Calculated properties

Crystal & Symmetry & System & Theory & Result \\
\hline
LiRuAl2 intermetallic & Fm-3m & - & PBEsol & logarithmic average phonon frequency ω_log 18.8 meV; London penetration depth λL in the clean limit 36 nm; coherence length ξ of the defect-free superconductor 3061 nm; λ × mean-squared phonon energy 242 meV² \\
K2Be2TeS4 & Cmcm & - & r²SCAN+rVV10 & static dielectric constant ε0 14.8 \\
NiP8 (nickel phosphide) & C2/m & - & r²SCAN+rVV10 & volume 17.7 Å³ per atom \\
ScNbSnB2 & P3m1 & - & a learned potential, quasi-harmonic to first order, on a structure that the potential relaxed and DFT didn't & αc (300 K, MLIP) 7.3 ×10⁻⁶ K⁻¹ \\
Fr2YAcS4 (francium yttrium actinium sulfide) & P-3m1 & - & r2SCAN & static dielectric constant ε0 12.3 \\
NaLiHg2As2 (sodium lithium mercury arsenide) & P-3m1 & temperature: 300, doping: 20 & r2SCAN & computed band gap with SOC (negative for band overlap) -0.08 eV \\
KYO2 (potassium yttrium oxide) & R-3m & - & r²SCAN+rVV10 & ΔHf -3.07 eV atom⁻¹ \\
RuRhAl2 intermetallic & Fm-3m & - & r2SCAN & electrical resistivity at 300 K 2.7 uOhm cm \\
příbramite (CuSbSe2) & Pnma & - & r²SCAN+D4 & ρ_calc 6.05 g cm⁻³; E_hull (compound itself excluded from the hull) -9 meV per atom \\
NaGeI3 & R3c & - & r²SCAN+rVV10 & volume 37.1 Å³ per atom \\
CsPdPtSe3 (cesium palladium platinum selenide) & C2/m & - & r²SCAN+rVV10 & ΔHf -0.75 eV atom⁻¹ \\
Pt3O6(NO2)(NO3) & P312 & element: O & r²SCAN, initial state alone & mean initial-state O 1s core-level binding energy 530.61 eV; initial-state ΔEB of O 1s (max − min over sites) 6.37 eV \\
KRh2P2 (potassium rhodium phosphide) & I4/mmm & - & r2SCAN & net magnetic moment μ 0.00 μB per atom \\
Li2CaC6P & R3m & - & r²SCAN+rVV10 & width of the transparency window above the lowest plasmon 0.00 eV; hyperbolic bandwidth 1.42 eV; chroma C* 9; color coordinate L* 43; a* (CIE 1976 L*a*b*) 7; color coordinate b* -6 \\
LaNiN (lanthanum nickel nitride) & P42/mmc & - & r2SCAN & ρ_calc 7.12 g cm⁻³; E_hull (compound itself excluded from the hull) 89 meV per atom; energy of cohesion 5.41 eV atom⁻¹; D(EF) 0.33 per eV per atom \\
BiSI & P3m1 & - & r²SCAN+rVV10 & largest principal effective mass of holes 1.59 m_e; splitting between the top two valence bands at the VBM 0.52 eV; minimum energy separation to the next conduction band for states near the CBM 0.68 eV; minimum VB1–VB2 splitting over states near the VBM 0.35 eV \\